Mo(110)-(2×1) with 0.5 ML of O in threefold hollow sites, surface Mo atom (bonded to 2 O and 10 Mo, and to C of the adsorbate; 1.1 Å below the adsorbate-free surface's top heavy atom; one of 2 alike) beside intact adsorbed tricarbonyl(2,3-dimethylbutadiene)ruthenium, areal coverage of 0.89 per square nanometer by PBEsol ΔSCF on r²SCAN+rVV10 geometries (remark: its lab check passed, but had no case like this; at best metastable, as a reacted form is lower) → E_B(Mo 3d5/2) (E_F = 0, calibrated to one experimental line) 228.13 eV, Mo 3d5/2 binding energy shift relative to the substrate peak 0.23 eV